## Zn6TlNaK2O8 (P1)
r2SCAN results
calculated density: 5.28 g/cm3

## MgCoGe (P4/nmm)
r2SCAN results
calculated density: 5.69 g/cm3
energy above the lowest-energy combination of other phases: -1 meV/atom
energy of cohesion: 3.65 eV atom⁻¹
DOS at EF: 0.41 per eV per atom